Relaxed structures from a DFT study of Ga on Si's site next to O on C's site in SiC (P63mc)

They can include metastable forms and reference structures, such as a clean host or a free molecule. Learned potentials proposed many of the starting structures, and made any amorphous part.

A periodic cell (C199GaOSi199, charge +1), relaxed in r2SCAN:
400
Lattice="15.3894 0 0 -7.6947 13.3276 0 0 0 20.1543" pbc="T T T"
Si -0.001 0 0
Si 6.155 0 -0.001
Si 9.233 0 -0.001
Si -1.54 2.666 0
Si 1.539 2.666 0
Si 7.694 2.666 -0.001
Si -3.079 5.332 0
Si -0.001 5.332 0
Si 3.078 5.332 0
Si 6.155 5.331 0
Si 9.233 5.331 0
Si -4.618 7.997 0
Si 4.616 7.997 0
Si 7.694 7.997 0
Si -6.156 10.662 0
Si -3.079 10.662 -0.001
Si -0.001 10.663 -0.001
Si 3.077 10.662 -0.001
Si 6.155 10.662 0
C -0.001 0 1.89
C 6.155 0 1.888
C 9.233 0 1.888
C 1.539 2.665 1.89
C 4.618 2.666 1.886
C 7.694 2.666 1.888
C 10.77 2.666 1.886
C 13.849 2.665 1.89
C -3.078 5.331 1.89
C -0.001 5.333 1.89
C 3.077 5.331 1.89
C 6.155 5.331 1.889
C 9.233 5.331 1.889
C -4.617 7.997 1.889
C -1.541 7.999 1.886
C 1.54 7.999 1.886
C 4.616 7.997 1.889
C 7.694 7.997 1.889
C -6.156 10.662 1.889
C -3.079 10.662 1.888
C -0.001 10.663 1.888
C 3.078 10.662 1.888
C 6.155 10.662 1.889
C -4.617 13.326 1.886
C 4.616 13.326 1.886
Si -0.001 1.777 2.519
Si 3.082 1.775 2.511
Si 6.156 1.777 2.517
Si 9.232 1.777 2.517
Si 12.306 1.774 2.511
Si -1.54 4.443 2.519
Si 1.539 4.443 2.519
Si 4.617 4.443 2.518
Si 7.694 4.443 2.518
Si 10.772 4.443 2.518
Si -3.078 7.109 2.518
Si -0.001 7.114 2.511
Si 3.077 7.109 2.518
Si 6.155 7.109 2.518
Si 9.233 7.109 2.518
Si -4.617 9.774 2.518
Si -1.54 9.775 2.517
Si 1.539 9.775 2.517
Si 4.616 9.774 2.518
Si 7.694 9.774 2.518
Si -6.156 12.439 2.518
Si -3.078 12.439 2.517
Si -0.001 12.44 2.517
Si 3.077 12.439 2.517
Si 6.155 12.439 2.518
C -0.001 1.778 4.418
C 3.09 1.77 4.403
C 6.158 1.777 4.414
C 9.23 1.777 4.414
C 12.298 1.77 4.402
C -1.539 4.443 4.418
C 1.538 4.443 4.418
C 4.617 4.442 4.415
C 7.694 4.443 4.415
C 10.772 4.442 4.415
C -3.078 7.109 4.415
C -0.001 7.123 4.402
C 3.077 7.109 4.415
C 6.155 7.109 4.415
C 9.233 7.109 4.415
C -4.617 9.774 4.415
C -1.54 9.777 4.414
C 1.539 9.777 4.414
C 4.616 9.774 4.415
C 7.694 9.774 4.415
C -6.156 12.439 4.415
C -3.077 12.438 4.414
C -0.001 12.44 4.414
C 3.075 12.438 4.414
C 6.155 12.439 4.415
Si -0.001 0 5.035
Si 6.156 0 5.035
Si 9.232 0 5.035
Si 1.557 2.655 5.023
Si 4.622 2.665 5.034
Si 7.694 2.666 5.036
Si 10.766 2.665 5.034
Si 13.831 2.655 5.023
Si -3.079 5.332 5.035
Si 3.078 5.332 5.035
Si 6.156 5.332 5.036
Si 9.232 5.332 5.036
Si -0.001 5.353 5.023
Si -4.618 7.997 5.036
Si -1.541 8.002 5.034
Si 1.54 8.002 5.034
Si 4.617 7.997 5.036
Si 7.694 7.997 5.036
Si -6.157 10.662 5.036
Si -3.079 10.663 5.036
Si -0.001 10.664 5.035
Si 3.077 10.662 5.036
Si 6.155 10.662 5.036
Si -4.614 13.324 5.034
Si 4.612 13.324 5.034
C -0.001 0.001 6.93
C 6.157 -0.001 6.927
C 9.231 -0.001 6.927
C 1.631 2.612 6.904
C 13.757 2.612 6.904
C 4.633 2.666 6.929
C 7.694 2.666 6.928
C 10.755 2.666 6.929
C -3.078 5.331 6.93
C 3.077 5.331 6.93
C 6.156 5.332 6.928
C 9.232 5.332 6.928
C -0.001 5.439 6.904
C -4.619 7.997 6.928
C -1.548 8.012 6.929
C 1.547 8.012 6.929
C 4.617 7.997 6.928
C 7.694 7.997 6.927
C -6.157 10.662 6.928
C -3.079 10.662 6.928
C -0.001 10.665 6.927
C 3.078 10.662 6.928
C 6.156 10.661 6.928
C -4.609 13.313 6.929
C 4.608 13.313 6.929
Ga -0.001 3.554 7.357
Si 1.552 0.88 7.539
Si 13.837 0.88 7.539
Si 3.092 3.548 7.539
Si 12.296 3.548 7.539
Si -1.541 6.236 7.539
Si 1.54 6.236 7.539
Si 4.62 0.887 7.552
Si 7.694 0.889 7.555
Si 10.768 0.887 7.552
Si 6.161 3.555 7.554
Si 9.227 3.555 7.554
Si 4.617 6.221 7.554
Si 7.694 6.221 7.556
Si 10.771 6.221 7.554
Si -3.082 8.891 7.554
Si -0.001 8.89 7.552
Si 3.081 8.891 7.554
Si 6.156 8.885 7.556
Si 9.232 8.885 7.556
Si -4.615 11.545 7.554
Si 4.614 11.545 7.554
Si 7.694 11.55 7.554
Si -1.54 11.551 7.555
Si 1.539 11.551 7.555
C 1.519 0.911 9.451
C 4.614 0.89 9.453
C 7.694 0.89 9.453
C 10.775 0.89 9.453
C 13.869 0.911 9.451
C 3.048 3.56 9.451
C 6.15 3.556 9.453
C 9.239 3.556 9.453
C 12.34 3.56 9.451
C -1.53 6.192 9.451
C 1.529 6.192 9.451
C 4.614 6.219 9.454
C 7.694 6.22 9.454
C 10.774 6.219 9.454
C -3.077 8.88 9.453
C -0.001 8.882 9.453
C 3.076 8.88 9.453
C 6.155 8.886 9.454
C 9.233 8.886 9.454
C -4.622 11.555 9.453
C -1.54 11.551 9.453
C 1.539 11.551 9.453
C 4.621 11.555 9.453
C 7.694 11.554 9.454
O -0.001 3.554 9.66
Si 3.083 0.001 10.08
Si 6.157 0 10.077
Si 9.231 -0.001 10.077
Si 12.305 0.001 10.08
Si 1.601 2.63 10.126
Si 13.787 2.63 10.126
Si 4.619 2.661 10.08
Si 7.694 2.665 10.078
Si 10.769 2.661 10.08
Si 3.085 5.336 10.084
Si 6.156 5.333 10.078
Si 9.232 5.333 10.078
Si 12.304 5.336 10.084
Si -0.001 5.404 10.126
Si -1.537 8.002 10.08
Si 1.535 8.002 10.08
Si 4.618 7.997 10.078
Si 7.694 7.997 10.078
Si 10.77 7.997 10.078
Si -3.077 10.663 10.078
Si -0.001 10.664 10.077
Si 3.076 10.663 10.078
Si 6.156 10.661 10.078
Si 9.233 10.661 10.078
Si 7.694 13.319 10.084
C -0.001 -0.001 11.968
C 3.075 0.002 11.966
C 6.155 0.001 11.965
C 9.234 0.001 11.965
C 12.313 0.002 11.966
C -1.533 2.67 11.971
C 1.532 2.67 11.971
C 4.614 2.667 11.966
C 7.694 2.667 11.966
C 10.774 2.667 11.966
C -3.079 5.332 11.968
C -0.001 5.324 11.971
C 3.078 5.332 11.968
C 6.155 5.332 11.966
C 9.233 5.332 11.966
C -4.618 7.997 11.966
C -1.539 7.995 11.966
C 1.538 7.995 11.966
C 4.617 7.997 11.966
C 7.694 7.997 11.966
C -6.157 10.662 11.966
C -3.079 10.662 11.966
C -0.001 10.662 11.965
C 3.078 10.662 11.966
C 6.156 10.662 11.966
Si -0.001 1.765 12.612
Si 3.088 1.771 12.607
Si 6.158 1.776 12.599
Si 9.231 1.776 12.599
Si 12.3 1.771 12.607
Si -1.551 4.449 12.612
Si 1.549 4.449 12.612
Si 4.621 4.444 12.602
Si 7.694 4.444 12.599
Si 10.767 4.444 12.602
Si -3.082 7.112 12.602
Si -0.001 7.121 12.607
Si 3.081 7.112 12.602
Si 6.156 7.109 12.6
Si 9.232 7.109 12.6
Si -4.618 9.774 12.599
Si -1.54 9.777 12.599
Si 1.539 9.777 12.599
Si 4.617 9.774 12.599
Si 7.694 9.773 12.6
Si -6.155 12.435 12.602
Si -3.076 12.438 12.599
Si -0.001 12.44 12.598
Si 3.075 12.438 12.599
Si 6.154 12.435 12.602
C -0.001 1.777 14.495
C 3.076 1.778 14.494
C 6.155 1.778 14.492
C 9.234 1.778 14.492
C 12.313 1.778 14.494
C -1.539 4.443 14.495
C 1.538 4.443 14.495
C 4.616 4.443 14.493
C 7.694 4.443 14.492
C 10.772 4.443 14.493
C -3.079 7.108 14.493
C -0.001 7.107 14.494
C 3.078 7.108 14.493
C 6.155 7.109 14.493
C 9.233 7.109 14.493
C -4.618 9.774 14.492
C -1.539 9.773 14.492
C 1.538 9.773 14.492
C 4.616 9.774 14.492
C 7.694 9.774 14.493
C -6.156 12.439 14.493
C -3.079 12.44 14.492
C -0.001 12.44 14.491
C 3.078 12.44 14.492
C 6.155 12.439 14.493
Si 6.156 0 15.117
Si 9.233 0 15.117
Si -1.54 2.666 15.123
Si 1.539 2.666 15.123
Si 4.619 2.667 15.119
Si 7.694 2.667 15.117
Si 10.77 2.667 15.119
Si -0.001 5.332 15.123
Si 3.081 5.333 15.121
Si 6.157 5.333 15.118
Si 9.232 5.333 15.118
Si 12.308 5.333 15.121
Si -1.542 7.998 15.119
Si 1.54 7.998 15.119
Si 4.618 7.998 15.118
Si 7.694 7.997 15.118
Si 10.77 7.998 15.118
Si -3.079 10.662 15.117
Si 0 10.663 15.117
Si 3.078 10.662 15.117
Si 6.156 10.661 15.118
Si 9.233 10.661 15.118
Si -4.617 13.326 15.119
Si 4.616 13.326 15.119
Si 7.694 13.324 15.121
C -0.001 0 17.006
C 3.077 0.001 17.005
C 6.155 0 17.004
C 9.233 0 17.004
C 12.311 0.001 17.005
C -1.539 2.666 17.006
C 1.538 2.666 17.006
C 4.616 2.666 17.005
C 7.694 2.666 17.004
C 10.772 2.666 17.005
C -3.078 5.331 17.006
C -0.001 5.331 17.006
C 3.077 5.331 17.006
C 6.155 5.332 17.005
C 9.233 5.332 17.005
C -4.618 7.997 17.005
C -1.539 7.997 17.005
C 1.538 7.997 17.005
C 4.616 7.997 17.005
C 7.694 7.997 17.005
C -6.156 10.662 17.005
C -3.078 10.663 17.004
C -0.001 10.663 17.004
C 3.077 10.663 17.004
C 6.155 10.662 17.005
Si 1.539 0.888 17.638
Si 4.617 0.888 17.636
Si 7.694 0.889 17.636
Si 10.771 0.888 17.636
Si 13.85 0.888 17.638
Si -0.001 3.554 17.639
Si 3.078 3.555 17.638
Si 6.156 3.555 17.636
Si 9.232 3.555 17.636
Si 12.31 3.555 17.638
Si -1.54 6.221 17.638
Si 1.539 6.221 17.638
Si 4.617 6.22 17.637
Si 7.694 6.22 17.637
Si 10.771 6.22 17.637
Si -3.079 8.886 17.636
Si -0.001 8.886 17.636
Si 3.078 8.886 17.636
Si 6.156 8.885 17.637
Si 9.233 8.885 17.637
Si 7.694 11.55 17.637
Si -4.617 11.55 17.636
Si -1.539 11.551 17.636
Si 1.538 11.551 17.636
Si 4.616 11.55 17.636
C 1.538 0.889 19.531
C 4.616 0.889 19.53
C 7.694 0.889 19.53
C 10.772 0.889 19.53
C 13.85 0.889 19.531
C -0.001 3.554 19.532
C 3.077 3.554 19.531
C 6.156 3.555 19.53
C 9.233 3.555 19.53
C 12.311 3.554 19.531
C -1.54 6.22 19.531
C 1.538 6.22 19.531
C 4.616 6.22 19.531
C 7.694 6.22 19.531
C 10.772 6.22 19.531
C -3.079 8.886 19.529
C -0.001 8.886 19.53
C 3.078 8.886 19.53
C 6.155 8.885 19.531
C 9.233 8.885 19.531
C -4.617 11.55 19.53
C -1.54 11.551 19.53
C 1.538 11.551 19.53
C 4.616 11.55 19.53
C 7.694 11.551 19.531
Si 3.078 -0.001 20.152
Si 12.311 -0.001 20.152
Si 4.618 2.666 20.152
Si 10.771 2.666 20.152
Si -1.54 7.998 20.152
Si 1.539 7.998 20.152

A periodic cell (C199GaOSi199, net moment 1 μB), relaxed in r2SCAN:
400
Lattice="15.3894 0 0 -7.6947 13.3276 0 0 0 20.1543" pbc="T T T"
Si 3.077 0 -0.001
Si 15.386 0.002 0.004
Si 1.534 2.664 0.005
Si 4.614 2.665 0
Si -0.003 5.33 -0.001
Si 3.075 5.33 0.001
Si 6.153 5.331 -0.001
Si -1.541 7.996 -0.002
Si 1.537 7.996 -0.001
Si 4.615 7.996 0
Si 7.692 7.997 -0.001
Si -3.08 10.662 -0.002
Si 6.153 10.662 0
Si 9.232 10.662 -0.002
C 3.076 0.001 1.886
C 6.151 -0.001 1.886
C 15.385 0.004 1.897
C 1.53 2.663 1.899
C 4.611 2.665 1.889
C 7.687 2.665 1.885
C 10.762 2.665 1.882
C 13.84 2.664 1.89
C -0.004 5.329 1.891
C 3.073 5.33 1.891
C 6.151 5.331 1.889
C 9.228 5.331 1.886
C 12.306 5.331 1.888
C -1.542 7.995 1.888
C 1.535 7.994 1.888
C 4.614 7.996 1.889
C 7.691 7.997 1.888
C 10.769 7.996 1.887
C -3.081 10.661 1.887
C -0.004 10.66 1.886
C 3.073 10.657 1.882
C 6.152 10.662 1.888
C 9.231 10.661 1.886
C 1.531 13.326 1.881
C 4.609 13.322 1.882
Si -0.013 1.78 2.53
Si 3.074 1.775 2.522
Si 6.15 1.775 2.518
Si 9.223 1.773 2.512
Si 12.294 1.769 2.503
Si -1.545 4.444 2.512
Si 1.536 4.442 2.523
Si 4.613 4.442 2.52
Si 7.689 4.442 2.518
Si 10.765 4.442 2.514
Si -3.082 7.11 2.516
Si -0.003 7.107 2.519
Si 3.075 7.108 2.52
Si 6.153 7.108 2.519
Si 9.229 7.109 2.518
Si -4.62 9.774 2.517
Si -1.542 9.772 2.518
Si 1.534 9.771 2.517
Si 4.613 9.773 2.519
Si 7.691 9.775 2.519
Si -6.155 12.438 2.516
Si -3.081 12.438 2.518
Si -0.006 12.437 2.516
Si 3.066 12.433 2.509
Si 6.15 12.438 2.522
C 3.07 1.776 4.417
C 6.148 1.774 4.413
C 9.218 1.772 4.407
C 12.283 1.767 4.395
C -1.55 4.442 4.417
C 1.535 4.442 4.42
C 4.614 4.442 4.416
C 7.69 4.441 4.413
C 10.765 4.441 4.411
C -3.082 7.109 4.411
C -0.004 7.103 4.415
C 3.076 7.107 4.415
C 6.154 7.109 4.415
C 9.23 7.108 4.413
C -4.619 9.773 4.412
C -1.543 9.769 4.413
C 1.532 9.768 4.411
C 4.613 9.774 4.414
C 7.692 9.776 4.414
C -6.152 12.439 4.401
C -3.08 12.437 4.413
C -0.009 12.434 4.41
C 3.059 12.429 4.394
C 6.15 12.442 4.416
C -0.033 1.791 4.454
Si 1.535 2.666 5.045
Si 4.614 2.665 5.041
Si 7.685 2.664 5.036
Si 10.748 2.66 5.024
Si 13.79 2.673 4.971
Si -0.002 5.329 5.037
Si 3.079 5.332 5.041
Si 6.153 5.332 5.039
Si 9.227 5.332 5.035
Si 12.3 5.338 5.028
Si -1.541 7.993 5.038
Si 1.537 7.994 5.039
Si 4.615 7.998 5.039
Si 7.692 7.999 5.038
Si 10.769 7.998 5.036
Si -6.156 10.664 5.036
Si -3.08 10.66 5.037
Si -0.005 10.658 5.036
Si 3.07 10.658 5.034
Si 6.152 10.665 5.039
Si -7.689 13.318 5.042
Si -4.618 13.325 5.04
Si -1.543 13.325 5.037
Si 1.528 13.321 5.033
Si 4.592 13.311 5.03
O 13.559 2.723 6.721
C 1.586 2.653 6.926
C 4.634 2.666 6.929
C 7.691 2.664 6.925
C 10.748 2.658 6.914
C 3.087 5.335 6.929
C 6.159 5.333 6.928
C 9.232 5.331 6.925
C 12.313 5.325 6.918
C 0.01 5.352 6.923
C -4.613 7.991 6.925
C -1.538 7.99 6.927
C 1.543 7.999 6.928
C 4.62 8 6.928
C 7.696 7.999 6.927
C 3.066 10.65 6.924
C -6.145 10.653 6.926
C -3.075 10.657 6.926
C -0.004 10.657 6.925
C 6.156 10.671 6.928
C -7.607 13.299 6.89
C -4.595 13.326 6.929
C -1.54 13.325 6.926
C 1.515 13.324 6.922
C 4.522 13.286 6.881
Si 10.752 0.87 7.546
Si 12.24 3.572 7.524
Si 4.599 11.549 7.547
Ga 13.843 0.783 7.593
Si 1.559 0.875 7.556
Si 4.627 0.888 7.559
Si 7.687 0.886 7.556
Si 3.103 3.56 7.566
Si 6.162 3.556 7.558
Si 9.221 3.555 7.555
Si -1.536 6.218 7.558
Si 1.553 6.227 7.564
Si 4.624 6.225 7.558
Si 7.695 6.224 7.557
Si 10.769 6.219 7.557
Si -3.075 8.883 7.557
Si 0.002 8.883 7.558
Si 3.078 8.885 7.557
Si 6.158 8.893 7.557
Si 9.238 8.883 7.556
Si -4.61 11.549 7.557
Si -1.539 11.548 7.556
Si 1.533 11.547 7.554
Si 7.71 11.554 7.552
Si 0.226 3.666 7.658
C 10.774 0.886 9.446
C 12.337 3.543 9.406
C 9.241 3.554 9.449
C 4.62 11.56 9.45
C 1.546 0.893 9.457
C 4.623 0.89 9.456
C 7.697 0.889 9.453
C 0.028 3.567 9.496
C 3.093 3.556 9.459
C 6.164 3.556 9.454
C -1.529 6.218 9.452
C 1.548 6.227 9.458
C 4.623 6.223 9.454
C 7.7 6.222 9.453
C 10.779 6.217 9.45
C -3.074 8.884 9.453
C 0.004 8.886 9.454
C 3.083 8.89 9.454
C 6.16 8.89 9.453
C 9.238 8.886 9.453
C -4.612 11.551 9.454
C -1.536 11.55 9.453
C 1.54 11.551 9.451
C 7.7 11.559 9.453
C 13.858 0.906 9.552
Si 0.007 0.008 10.095
Si 3.083 0.001 10.078
Si 6.159 0 10.077
Si 9.236 0 10.074
Si 12.316 0.008 10.092
Si -1.525 2.665 10.091
Si 1.566 2.662 10.098
Si 4.629 2.665 10.081
Si 7.701 2.665 10.076
Si 10.781 2.658 10.061
Si -3.067 5.328 10.064
Si 0.015 5.349 10.1
Si 3.086 5.334 10.081
Si 6.161 5.333 10.077
Si 9.238 5.331 10.075
Si -4.613 7.997 10.075
Si -1.534 7.999 10.077
Si 1.546 8.004 10.08
Si 4.622 8.001 10.077
Si 7.698 8 10.076
Si -6.154 10.666 10.076
Si -3.075 10.663 10.076
Si 0.003 10.663 10.076
Si 3.083 10.668 10.075
Si 6.159 10.67 10.072
C 0.011 -0.001 11.983
C 3.083 0 11.969
C 6.159 0 11.967
C 9.237 0.001 11.965
C 12.308 -0.001 11.98
C -1.534 2.68 11.979
C 1.548 2.665 11.98
C 4.623 2.666 11.97
C 7.7 2.667 11.965
C 10.782 2.668 11.954
C -3.073 5.327 11.956
C 0.005 5.339 11.981
C 3.083 5.333 11.97
C 6.16 5.333 11.966
C 9.237 5.332 11.964
C -4.614 7.996 11.964
C -1.536 7.997 11.966
C 1.543 8 11.969
C 4.62 7.999 11.967
C 7.698 7.998 11.965
C -6.152 10.663 11.967
C -3.075 10.662 11.966
C 0.003 10.663 11.966
C 3.081 10.665 11.966
C 6.159 10.666 11.965
Si 0.004 1.778 12.604
Si 3.086 1.775 12.605
Si 6.161 1.777 12.598
Si 9.24 1.778 12.591
Si 12.317 1.779 12.599
Si -1.535 4.448 12.606
Si 1.545 4.445 12.603
Si 4.622 4.444 12.599
Si 7.698 4.443 12.595
Si 10.777 4.443 12.591
Si -3.075 7.107 12.592
Si 0.004 7.115 12.604
Si 3.082 7.111 12.599
Si 6.159 7.11 12.596
Si 9.236 7.109 12.595
Si -4.615 9.774 12.596
Si -1.537 9.775 12.596
Si 1.543 9.777 12.597
Si 4.62 9.777 12.596
Si 7.697 9.776 12.595
Si -6.15 12.439 12.604
Si -3.074 12.439 12.597
Si 0.003 12.44 12.596
Si 3.079 12.44 12.602
Si 6.159 12.441 12.6
C 0.002 1.779 14.498
C 3.082 1.777 14.498
C 6.159 1.777 14.493
C 9.237 1.778 14.488
C 12.313 1.779 14.494
C -1.537 4.447 14.499
C 1.541 4.444 14.497
C 4.619 4.443 14.494
C 7.697 4.443 14.491
C 10.775 4.443 14.488
C -3.077 7.107 14.489
C 0.002 7.111 14.497
C 3.08 7.109 14.494
C 6.157 7.109 14.492
C 9.235 7.109 14.49
C -4.615 9.773 14.492
C -1.538 9.774 14.492
C 1.541 9.775 14.493
C 4.618 9.775 14.492
C 7.696 9.775 14.492
C -6.151 12.439 14.499
C -3.076 12.439 14.493
C 0.001 12.44 14.492
C 3.077 12.439 14.496
C 6.158 12.44 14.496
Si 0.002 0 15.118
Si 3.081 -0.001 15.119
Si 6.157 0 15.115
Si 9.235 0.001 15.114
Si 12.312 0.001 15.116
Si -1.538 2.668 15.118
Si 1.541 2.666 15.119
Si 4.62 2.666 15.118
Si 7.697 2.666 15.113
Si 10.774 2.667 15.114
Si -3.077 5.332 15.116
Si 0.002 5.334 15.119
Si 3.08 5.332 15.118
Si 6.158 5.332 15.115
Si 9.235 5.332 15.113
Si -4.616 7.997 15.113
Si -1.539 7.997 15.115
Si 1.541 7.999 15.117
Si 4.619 7.998 15.115
Si 7.696 7.998 15.114
Si -6.154 10.662 15.117
Si -3.077 10.662 15.115
Si 0.001 10.663 15.115
Si 3.079 10.663 15.116
Si 6.157 10.663 15.116
C 0 0.001 17.007
C 3.078 0 17.008
C 6.155 0 17.004
C 9.232 0.001 17.003
C 12.311 0 17.005
C -1.539 2.666 17.007
C 1.539 2.666 17.008
C 4.617 2.666 17.007
C 7.694 2.666 17.002
C 10.772 2.667 17.003
C -3.079 5.332 17.005
C 0 5.331 17.008
C 3.078 5.331 17.007
C 6.156 5.332 17.004
C 9.233 5.332 17.002
C -4.617 7.997 17.003
C -1.54 7.996 17.005
C 1.539 7.997 17.006
C 4.617 7.997 17.005
C 7.694 7.997 17.004
C -6.156 10.662 17.006
C -3.079 10.662 17.004
C -0.001 10.662 17.004
C 3.078 10.662 17.005
C 6.156 10.662 17.006
Si 1.538 0.889 17.638
Si 4.617 0.889 17.636
Si 7.693 0.889 17.633
Si 10.771 0.889 17.633
Si 13.85 0.888 17.636
Si -0.001 3.554 17.637
Si 3.077 3.554 17.638
Si 6.155 3.555 17.634
Si 9.232 3.555 17.632
Si 12.31 3.554 17.634
Si -1.54 6.22 17.635
Si 1.539 6.22 17.637
Si 4.617 6.22 17.636
Si 7.694 6.22 17.634
Si 10.771 6.22 17.634
Si -3.079 8.885 17.634
Si -0.001 8.885 17.634
Si 3.078 8.885 17.635
Si 6.155 8.885 17.635
Si 9.233 8.885 17.634
Si -4.617 11.55 17.636
Si -1.54 11.551 17.634
Si 1.538 11.551 17.633
Si 4.616 11.55 17.634
Si 7.694 11.551 17.637
C 1.536 0.889 19.534
C 4.615 0.889 19.53
C 7.691 0.889 19.527
C 10.769 0.888 19.528
C 13.847 0.888 19.531
C -0.003 3.553 19.534
C 3.074 3.553 19.535
C 6.152 3.555 19.53
C 9.229 3.555 19.527
C 12.308 3.554 19.53
C -1.542 6.219 19.531
C 1.536 6.218 19.532
C 4.614 6.219 19.532
C 7.692 6.22 19.53
C 10.77 6.22 19.53
C -3.08 8.885 19.53
C -0.002 8.884 19.53
C 3.076 8.883 19.529
C 6.154 8.885 19.531
C 9.231 8.885 19.529
C 1.536 11.549 19.528
C 4.614 11.549 19.528
C -4.619 11.55 19.531
C -1.541 11.55 19.529
C 7.692 11.552 19.534
Si 9.229 -0.001 20.148
Si 10.766 2.665 20.148
Si 4.613 13.325 20.15
Si 6.153 0 20.152
Si 7.69 2.666 20.151
Si 13.846 2.664 20.151
Si 9.23 5.331 20.151
Si 12.308 5.331 20.151
Si 10.77 7.997 20.152
Si -0.003 10.661 20.151
Si 3.075 10.659 20.15
